First-principles data

| crystal | space group | system | functional | remark | result |
|---|---|---|---|---|---|
| barium hexafluoroiridate(IV) | R$\bar{3}$m | -0.75% (11$\bar{2}$0) biaxial strain | SevenNet-l3i5 (machine-learned potential) | - | E(ε) − E(0) 0.467 meV/atom; average in-plane stress (tensile positive) -0.669 GPa |
| Ag$_{5}$Ti | P$\bar{6}$2m | - | PET-OMAD-S (machine-learned potential) | without LO-TO splitting | highest phonon wavenumber at q = 0 (without LO–TO splitting) 206 cm^-1 |
| K4ZnSb2 | R-3m | - | r2SCAN | - | direction-averaged optical dielectric constant 4.681; directionally averaged long-wavelength refractive index 2.163 |
| AlHPRb | P6$_{3}$mc | -1.5% (0001) biaxial strain | LDA | - | lowest zone-center optical phonon frequency (negative if imaginary) 66.70 cm^-1 |
| CoHfPdSi$_{2}$ | I$\bar{4}$m2 | - | r2SCAN | - | D$_{calc}$ 9.286 g/cm3; mean distance to the closest neighbouring atom 2.424 Å; cell parameter a 3.777 Å; lattice parameter c 10.03 Å; mean distance d$_{avg}$ of the 8 nearest atoms from the Co site 2.502 Å |
| MgS$_{2}$Te$_{2}$Zn$_{3}$ | Amm2 | - | PBEsol+D3(BJ) | - | lowest zone-center optical phonon frequency (negative if imaginary) 33.48 cm^-1 |
| C$_{5}$MoTi$_{4}$ | I4/m | - | PET-OMAD-S (machine-learned potential) | - | V/N 10 A^3/atom |
| AgAlCd$_{2}$Se$_{4}$ | I$\bar{4}$2m | - | HSE06 | - | cell parameter a 6.086 Å; lattice parameter c 11.61 Å; D$_{calc}$ 5.219 g/cm3; mean distance to the closest neighbouring atom 2.500 Å |
| ditantalum carbide | R$\bar{3}$m | lattice parameters set to Zr$_{2}$C values | mBEEF | - | DOS within ~0.2 eV of E$_{F}$ 0.449 states/eV per atom; average band velocity magnitude at E$_{F}$ 3.209 10⁵ m/s |
| hexagonal WC | P-6m2 | +2.4% uniaxial strain along [0001], other dimensions held | optPBE-vdW | - | DOS within ~0.2 eV of E$_{F}$ 0.137 states/eV per atom; E(ε) − E(0) 16.54 meV/atom; uniaxial normal stress (compression negative) 20.35 GPa |
| Al$_{3}$CdInO$_{8}$Zn | Cm | - | PBEsol | - | V/N 11 A^3/atom |
| Pt$_{2}$Se$_{4}$Te$_{2}$Zr | P3m1 | - | HISS | - | DOS within ~0.2 eV of E$_{F}$ 0.091 states/eV per atom |